Computed values

interstitial metal impurity, W, in hydrogenated amorphous Si with 10 at.% H, for q = +2, averaged over cells with only the lowest-energy site of each counted by r²SCAN (remark: this method missed its lab check; a learned potential made the glass; charge or spin leaves the guest in some cells; an electronic state is unsure) → distance from W to its nearest atom 2.21 Å
an extra W atom in organosilicate glass (SiCOH) with two methyl groups to three Si, charge +1, mean over cells' lowest sites by r²SCAN (remark: this method missed its lab check; the glass is a bond-switching model) → distance from W to its nearest atom 1.68 Å
an extra W atom in amorphous GeSe, charge +3, mean over cells' lowest sites by r²SCAN (remark: this method missed its lab check; a learned potential made the glass) → distance from W to its nearest atom 2.50 Å
extra tungsten atom in fluorosilicate glass (SiOF) with F content of 7%, for q = +1, averaged over cells with only the lowest-energy site of each counted by r²SCAN (remark: this method missed its lab check; the glass is a bond-switching model) → distance from W to its nearest atom 1.87 Å